DFT results

compound	symmetry	case	method	remark	result
the reaction Co(tmeda)Cl2* → Co(CH3N(CH2)CH2CH2N(CH3)CH3)Cl2* + H* on Co/Si-terminated CoSi(100) precovered with 14.1 Si per nm²	-	1.56 nm² cell, tmeda: tetramethylethylenediamine	harmonic transition-state theory on r2SCAN+rVV10//rev-vdW-DF2	the same calculation in rev-vdW-DF2 missed its lab check on clean surfaces' barriers; the surface itself rearranges; an adsorbed state may be short-lived; the energy of spin polarization is rev-vdW-DF2's; the slab's lower magnetic state isn't used; may be too fast, as any rise to the separated fragments isn't counted	log10 of the forward rate constant in s⁻¹ (200 °C) -2.6; log10 of the forward rate constant in s⁻¹ (300 °C) 0.4; log10 of the forward rate constant in s⁻¹ (400 °C) 2.5
wurtzite GaN	P6_3mc	nearest-neighbor P_{N}–V_{Ga} pair, spin state with total moment 1 μB for defect charge 0 and 0 μB for defect charge -1	DFT-r2SCAN	the same atoms are lower as another defect; it has rearranged away from the named sites; one charge would lose its carrier to a band; one vibration describes it poorly; such values missed their lab check	Huang Rhys factor (charge 0, from the geometry of charge -1) 50; effective phonon energy (charge 0, along the 0/-1 configuration coordinate) 37 meV; effective phonon energy (charge -1, along the 0/-1 configuration coordinate) 29 meV; emission width at 0 K (hole capture at charge -1) 0.31 eV
HfO2	Pca2_1	(010) surface plane, polar orthorhombic structure, axes b < c < a, 20.1 Å slab, with a stepped cut in a cell of 5.24 × 10.10 Å, for the O atom 0.21 Å below the outermost atom	DFT-r2SCAN	-	Bader charge -1.21 e; shortest O-Hf distance 1.95 Å
AuAl2	Fm-3m	vacancy-assisted Mn migration, substitutional on the Al site, paired with V_Al	DFT-r2SCAN	not checked against measurements	solute-vacancy binding energy (positive if they attract) 0.05 eV
amorphous Hf2Si2O5N2	-	reaction Hf-O + H2 → Hf-H + H-O of one molecule with one Hf-O bond, at one 2.21 Å bond picked for a low transition state, with the attacked Hf bonded to 6 O, and the leaving O to 3 Hf at angles of 99° and 137° to the bond	PBE0-D3(BJ) on r2SCAN+rVV10 geometries	a learned potential made the glass	theoretical gap of the cell at Γ (before the molecule comes) 4.85 eV; theoretical gap of the cell at Γ (with the molecule beside it, before it reacts) 4.89 eV
wurtzite AlN	-	Ru_{Al} center, charge -2, spin 3/2, about C3v symmetry, nucleus: N with 3 Al at 1.81 to 1.82 Å and 1 Ru at 2.21 Å, 2.21 Å from the atom with the most spin, mean of 3 alike	DD-PBE0 on HSE06 geometries	-	isotropic ¹⁴N hyperfine coupling a 3.50 MHz; axial ¹⁴N hyperfine coupling b (A∥ = a + 2b) 0.51 MHz; quadrupole coupling eQVzz/h of ¹⁴N 0.67 MHz; net spin on the atom (in its Voronoi cell) 0.089 electrons
surface decomposition of SiBr2Cl* to SiBrCl* + Br* on the Si termination of Mo5Si3(110)	-	-	harmonic transition-state theory on rev-vdW-DF2	this method missed its lab check on barriers; the saddle has no imaginary mode on a rigid slab; the saddle is mainly another motion than the bond's breaking	log10 of the forward rate constant in s⁻¹ (200 °C) 10.5; log10 of the forward rate constant in s⁻¹ (300 °C) 10.8; log10 of the forward rate constant in s⁻¹ (400 °C) 11.1; log10 of the backward rate constant in s⁻¹ (300 °C, per site at unit coverages) 1.8
vapor-phase ligand metathesis of TaH2I3 with SiH4 giving TaH3I2 and SiH3I	-	-	ωB97M-V//ωB97X-D3(BJ)	not checked against measurements	activation enthalpy at 298 K (from separated reactants, singlet path) 77.6 kJ/mol
4H-SiC	P63mc	Be on Si's site next to Ga on Si's site, 4H polytype, charge 0, spin 1/2, on the hexagonal site of Si and the hexagonal site of Si, about C1 symmetry, nucleus: Si with 4 C at 1.85 to 1.91 Å, 1.87 Å from the atom with the most spin	DFT-HSE06	not fully relaxed; probably depends on the cell's size; the isotropic part lacks core polarization	isotropic ²⁹Si hyperfine coupling a 19.8 MHz; axial ²⁹Si hyperfine coupling b (A∥ = a + 2b) -1.10 MHz
α-quartz GeO2	P3121	Hf on Ge's site, charge +1, spin 1/2, about C1 symmetry, nucleus: Ge with 4 O at 1.72 to 1.74 Å, 4.33 Å from the atom with the most spin	r2SCAN on HSE06 geometries	the isotropic part lacks core polarization	isotropic ⁷³Ge hyperfine coupling a 2.67 MHz; axial ⁷³Ge hyperfine coupling b (A∥ = a + 2b) -0.04 MHz
diamond cubic Si	Fd-3m	Al_{i} center, net charge: +2, unpaired electrons: 1, free-carrier scattering omitted	r2SCAN + T-matrix and Boltzmann transport	this method missed its lab check on dopants that give free carriers; leaves out scattering by the defect's spin or reorientation	threshold defect concentration (lowering the lattice thermal conductivity at 300 K by 10%) 1.5e+19 cm⁻³; threshold defect concentration (lowering the lattice thermal conductivity at 300 K by 50%) 2.9e+20 cm⁻³
Cr segregated at the Σ5 (310)[001] symmetric tilt grain boundary in fcc Rh	-	solute on the roomiest Rh site, 0.91 nm² of boundary per solute atom	DFT-r2SCAN	this method missed its lab check	segregation energy from a substitutional site in bulk Rh (negative if bound) 0.11 eV
C	Fd-3m	nearest-neighbor As_{C}–N_{C} pair, charge state +1, total spin 1/2, point group approx. Cs	r2SCAN on HSE06 geometries	-	net spin on all the As atoms 0.00 electrons; net spin on all the C atoms 0.84 electrons; net spin on all the N atoms 0.16 electrons
H-covered InN(0001)-2×2 with N adatoms	-	reaction CH3(g) + H* → CH4(g) (abstraction by a radical) at a surface N adatom, 1.30 nm² cell	r2SCAN+rVV10	not checked against measurements	reaction energy (from the separated reactants to the separated products) 0.08 eV; reaction energy (from the separated reactants to the adsorbed products, before desorption) -0.01 eV; desorption energy of the gaseous product 0.09 eV
dimer-reconstructed Ge(100)-(2×1) surface with each dimer atom capped by one I	-	etch step (*Ge)2(*GeI)GeI + H2O(g) → (*Ge)2GeI(OH) + *GeHI (H2O breaking the Ge-Ge dimer bond), simulation cell with a 1.28 nm² cross-section parallel to the surface	RPBE//r2SCAN+rVV10	r2SCAN+rVV10 missed its lab check on barriers	activation barrier (from the adsorbed state) 2.55 eV; transition-state energy (relative to the separated reactants) 2.57 eV; reverse barrier 0.65 eV
a-InGaO (In:Ga = 1:2)	-	O atom (bonded to 2 In and 1 Ga; 3.43 Å from the defect) at an O vacancy holding one H (charge -1; as H on metal; the missing O was bonded to 2 In and 2 Ga; nearest metals In at 1.8 Å, Ga at 2.0 Å, In at 2.1 Å, Ga at 2.5 Å and Ga at 3.7 Å)	DFT-r2SCAN	such values missed their lab check; a learned potential made the glass; metals trap two of the electrons, and in HSE06 such forms are almost never as stable as charge +1	quadrupole coupling C_Q of ¹⁷O 6.15 MHz; field-gradient asymmetry η 0.23
clean Cu(111) surface	-	surface Cu atom (bonded to 9 Cu, and to N of the adsorbate; 0.1 Å above the adsorbate-free surface's top heavy atom; one of 2 alike) beside the adsorbed product of the step NH2* → NH* + H* (earlier: NH2 is adsorbed alone), θ = 1.14 nm⁻²	RPBE ΔSCF on r2SCAN+rVV10 geometries	the product may have lower forms	core-level Cu 2p3/2 binding energy (from the Fermi level, calibrated to one measured line) 932.59 eV; core-level Cu 2p3/2 binding-energy shift (relative to the substrate's own line) -0.22 eV
slab model of the orthorhombic Pca21 Hf0.5Zr0.5O2 (101) surface (free-standing, 8 cation layers)	-	polarization along the c axis, alternating Hf/Zr layers, coverage of 1 HCl per 37 Å² on each surface	r2SCAN+rVV10	not checked against measurements; the bare film is only metastable; it may have no barrier to the lower form; sensitive to the arrangement of H; only metastable	change in ionisation energy from the bare film (from the bulk band edge, mean of both faces) 1.43 eV
TS(NiCl2 + N2H4 → Ni(NH2)2Cl2, gas-phase oxidative addition)	-	triplet channel, reaction step 2 of 2	ωB97X-D3(BJ)	spin-contaminated	N-N distance (bond that the reaction breaks) 2.49 Å; N-N Mayer bond order (bond that the reaction breaks) 0.11; Ni-N distance (shorter bond that the reaction forms) 1.96 Å; Ni-N Mayer bond order (shorter bond that the reaction forms) 0.52; Ni-N distance (longer bond that the reaction forms) 2.02 Å; Ni-N Mayer bond order (longer bond that the reaction forms) 0.45
oxidation of the Si–Ge bond in SiH(GeH3)2-GeH3 (a cluster model of SiGe) by aqueous H2O2 in the presence of F⁻	-	stepwise oxidation mechanism, with 3 additional explicit waters, etchant as a preformed complex at 1 M	ωB97M-V/SMD//B3LYP-D4	this method missed its lab check; ωB97M-V's barriers for Ge and SiGe are far above those from measured etch rates	Gibbs energy barrier at 25 °C (largest rise from the reactants or any minimum reached first) 110.2 kJ/mol; log10 of the Eyring rate per bond in s⁻¹ (25 °C, 1 mol/L of preassociated etchant) -6.5
rutile (TiO2)	-	nearest-neighbor F_{O}–Mg_{Ti} pair, charge 0, spin 1/2, about C1 symmetry, nucleus: Ti with 5 O at 1.81 to 2.06 Å and 1 F at 2.09 Å, 2.06 Å from the atom with the most spin	DFT-HSE06	this charge is never the stable one	isotropic ⁴⁷Ti hyperfine coupling a 3.80 MHz; axial ⁴⁷Ti hyperfine coupling b (A∥ = a + 2b) -0.23 MHz; quadrupole coupling eQVzz/h of ⁴⁷Ti 19.5 MHz; field-gradient asymmetry η 0.32; net spin on the atom (in its Voronoi cell) -0.022 electrons; net s spin on the atom (in its PAW sphere) -0.001 electrons
clean Ta(110) surface	-	Si atom (in H3NSi3; bonded to H, N and Si, and to 3 Ta of the surface; one of 2 alike) of reacted trisilylamine (split into H3NSi3 (on Ta) and 6 × H (on Ta)), θ = 0.81 nm⁻²	r2SCAN ΔSCF on r2SCAN+rVV10 geometries	not checked against measurements; other products may be lower	core-level Si 2p3/2 binding-energy shift (relative to Si bonded to 3 H and N in gaseous SiH3(NSi2H6), after adding the adsorbate-free surface's work function) -2.56 eV; initial-state part of the Si 2p3/2 shift (relative to Si bonded to 3 H and N in gaseous SiH3(NSi2H6), after adding the adsorbate-free surface's work function) 0.84 eV; final-state (screening) part of the Si 2p3/2 shift (relative to Si bonded to 3 H and N in gaseous SiH3(NSi2H6), after adding the adsorbate-free surface's work function) -3.40 eV
bare Ir(111) surface	-	ordered monolayer of the alcohol C8H18O (R-OH → RO* + ½ H2, R = octyl), grafting density 3.93 molecules/nm², 1 per simulation cell	rev-vdW-DF2	this kind of calculation missed its lab check	monolayer thickness (from the uncoated surface's top atom to the molecules', not counting H) 8.5 Å
hexagonal La2O3	P-3m1	nearest-neighbor Al_{La}–N_{O} pair, charge +2, spin 1/2, on the O site with 4 La at a mean 2.39 Å, about C1 symmetry, nucleus: Al with 3 O at 1.78 Å and 1 N at 1.94 Å, part of the defect, 1.94 Å from the atom with the most spin	PBEsol on HSE06 geometries	-	quadrupole coupling eQVzz/h of ²⁷Al -8.95 MHz; net spin on the atom (in its Voronoi cell) 0.007 electrons
ZrB2	P6/mmm	In on Zr's site	PBEsol on r2SCAN geometries	not checked against measurements; may not be converged with the cell's size	solution energy (against bulk In and bulk Zr) 5.72 eV
GaP (F-43m) with S on 6.25% of the P sites (1.5×10²¹ cm⁻³)	-	periodic array of neutral dopants, at the undoped r2SCAN lattice, no spin-orbit coupling	LAK on r2SCAN geometries	the same calculation in HSE06 missed its lab check	optical effective mass (undoped host with as many electrons in rigid bands) 0.431 m_e; unscreened plasma energy (undoped host with as many electrons in rigid bands) 2.22 eV
short-circuited V(001)/KNbO3(001)/V(001) capacitor with a tetragonal P4mm film	-	16 cation planes thick, ending in NbO2 below and KO above, bcc V strained to fit the film, abrupt single-domain model, polarized away from the top interface, at the interface that the polarization points toward	r2SCAN+rVV10	not checked against measurements; the electrode is strained by up to 5.8%	distance from the film's outermost cations to the electrode's first plane 1.92 Å; buckling of the electrode's first plane 0.00 Å; Bader charge of the nearer half of the electrode 4.05 e/nm²; mean Bader charge of the film's outermost O -1.26 e; greatest height of the film's O beyond its outermost cations -0.04 Å
NbN	P-6m2	Pd solute, rich limits from the elemental reference phases or the onset of spontaneous vacancy formation, neglecting secondary compound phases	DFT-r2SCAN	this method missed its lab check; this route is in doubt	equilibrium activation energy of diffusion by N vacancies, from its most stable site (Nb-rich) 7.28 eV; equilibrium activation energy of diffusion by N vacancies, from its most stable site (N-rich) 15.25 eV
amorphous SiO2 with 4.1 × 10¹⁴ OH groups/cm²	-	reaction O-H* + O-GeMe3* → (O)2GeMe2* + CH4 (later ligand exchange; following O-H* + GeMe4 → O-GeMe3* + CH4; the grafted Ge is bonded to one O of the surface), calculated in a cell of 1.45 square nanometers	r2SCAN+rVV10	one patch of a glass that a learned potential made	length of the new Ge-O bond in the product 1.83 Å
CoCl2 (10-14) with one CoCl2 unit added	-	reaction Co(C2H5)* + Cl* → CoCl(C2H5)(g) at the added Co atom (originally bonded to 4 Cl), simulation cell with a 1.49 nm² cross-section parallel to the surface	HSE06-D3(BJ)//r2SCAN+rVV10	not checked against measurements; another spin state is close in energy	desorption energy of the etch product 0.98 eV
a-InGaZnO4	-	reaction Ga-O + HCl → Ga-Cl + H-O of one molecule with one Ga-O bond, representative 1.87 Å Ga–O bond, attacked Ga with 5 O neighbours, leaving O with 1 Ga, 2 Zn, 1 In at 103°, 106°, 131° to the bond	PBE0-D3(BJ) on r2SCAN+rVV10 geometries	a learned potential made the glass; the molecule falls apart with no barrier; the attacked bond doesn't fully break	theoretical gap of the cell at Γ (in the product) 3.03 eV
fluorinated (-111) surface of monoclinic ZrO2 with 18.0 F atoms per nm²	-	ligand transfer F* + AlCl(CH3)2 → Cl* + AlF(CH3)2, which hands Cl to a top Zr atom (originally bonded to 5 F and 3 O; already with 2 Cl in place of as many F), simulation cell with a 1.33 nm² cross-section parallel to the surface	ωB97M-V//r2SCAN+rVV10	r2SCAN+rVV10 missed its lab check on barriers; a more strongly bound state lies off this path; the ligand ends on another atom; the starting surface has a lower form; the surface is metastable, as it has a lower form	overall barrier (largest rise from any state to a later one, desorption included) 1.63 eV